Simulation summary

formula, symmetry, case, observed, theory, resistivity from phonons at 300 K (in the basal plane) [μΩ cm], resistivity from phonons at 300 K (along c) [μΩ cm], electron-phonon coupling constant λ, electrons' mean free path at 300 K [nm]
cubic Ta, "Im-3m, cubic", (001) in-plane biaxial strain of +0.5%, "unstrained Ta (Im-3m): electron–phonon coupling constant 0.65; unstrained Ta (bcc, Im-3m): resistivity 12.4 μΩ cm (293 K), resistivity 12.4 μΩ cm (291 K)", r²SCAN, 14.70, 14.37, 1.030, 3.319
Cu, Fm-3m, -2.25% biaxial strain in the (001) plane, "unstrained Cu (Fm-3m): resistivity 1.72 μΩ cm (OFHC copper), electron–phonon coupling constant 0.13 (tunnelling); unstrained Cu (fcc, Fm-3m): resistivity 1.75 μΩ cm", GGA-PBEsol, 1.614, 1.600, 0.116, 41.43
hexagonal ReB2, P63/mmc, at 8 GPa, -, GGA-PBEsol, 11.07, 2.581, 0.214, 19.50